formula  symmetry  method  result
Ti₄ZnC₂Bi  P6̄m2, no. 187  r2SCAN  average QTAIM charge of Ti 1.48 e; average QTAIM charge of Zn -0.89 e; average QTAIM charge of C -2.14 e; average QTAIM charge of Bi -0.77 e
Ru₆MgSc₅  Immm, no. 71  r2SCAN  scandium 3d density of states at the Fermi energy per eV per scandium atom 0.36; ruthenium 4d density of states at the Fermi energy per eV per ruthenium atom 1.34
La4RuIr  Cmmm  r2SCAN  crystallographic density D_x 7.14 g/cm^3
PtZnO₃  R3̄, no. 148  r2SCAN  ratio of bulk to shear moduli (K/G) 4.40; P-wave velocity V_P 5.02 km/s; shear-wave speed c_s 2.09 km/s; average speed of sound 2.37 km/s; θ_Debye 319 K; minimal lattice thermal conductivity (k_min) 1.0 W/(m K)
Cr₂OSe  P2₁/m, no. 11  r2SCAN shifted to the HSE06 gap  principal refractive index at 589 nm (axis inclined 33° to c) 3.66; n_b(589 nm) 3.89; n (λ = 589 nm, E at 47° to a) 4.43
PtFe₂Ta  I4̄m2, no. 119  r2SCAN  color coordinate L* 78; a* (CIELAB colour) 2; b* value -2; colour coordinate C* (CIELAB) 3
ZnAu₆  P4/mmm, no. 123  r2SCAN  main component V_zz of the EFG tensor at Zn -0.66 ×10²¹ V/m²; Zn-site field-gradient asymmetry parameter 0.00; abs(C_Q) for Zn 1.95 MHz; highest nuclear quadrupole resonance frequency of zinc 0.586 MHz
Cu₄BaSb₂  R3̄m, no. 166  r2SCAN  main component V_zz of the EFG tensor at Ba -5.76 ×10²¹ V/m²; Ba-site field-gradient asymmetry parameter 0.00; abs(C_Q) for Ba 32.9 MHz; highest nuclear quadrupole resonance frequency of barium 16.4 MHz; main component V_zz of the EFG tensor at Sb -1.68 ×10²¹ V/m²; Sb-site field-gradient asymmetry parameter 0.00